Calculated properties

1. TiW₂Mn (#129): PBEsol density of states within about 0.4 eV of the Fermi level 0.602 states/eV per atom, shear modulus (Hill average) 97.14 GPa, Young's modulus (Hill average) 259.0 GPa, elastic constant C11 385.3 GPa, elastic constant C12 219.9 GPa, elastic constant C13 172.5 GPa
2. Ag₃Cu (#129), (100) surface, 8.5 Å film: r²SCAN+SOC (remark: doubtful: it includes the strain energy of another functional's geometry) surface energy 1.20 J/m2
3. PtPb₂ (#140), Pb-site Ag, 1 in 16: r²SCAN+rVV10 density of states within about 0.4 eV of the Fermi level 0.456 states/eV per atom
4. ZrMnPt₂ (#139), (100) surface, 10.0 Å film: HSE06 theoretical band gap 0.00 eV
5. Y6PSe3S2 (C2/m), (010) surface, 11.8 Å film: PBEsol density of states within about 0.2 eV of the Fermi level 0.423 states/eV per atom
6. Al2PAs (P21/m): PBEsol hole mass (harmonic mean over directions) 0.244 m_e
7. CrIr₅ (#189): SevenNet-l3i5 (machine-learned potential) lowest optical phonon at the zone centre (negative if imaginary) 97.11 cm⁻¹
8. Y₄Au₃Zn (#123), neutral Zn monovacancy, 32-atom cell: HSE06 density of states within about 0.4 eV of the Fermi level 0.505 states/eV per atom
9. Mg₄Sn₃ (#71), (110) surface, 7.9 Å film: HSE06 work function 3.84 eV
10. Ti₃Rh (#63), (001) surface, 17.5 Å film: rVV10 (remark: doubtful: it includes the strain energy of another functional's geometry) surface energy 2.21 J/m2
11. LaRh₂ (#194): HSE06 density of states within about 0.4 eV of the Fermi level 0.502 states/eV per atom
12. MoSn₂O₆ (#136): HISS theoretical band gap 2.66 eV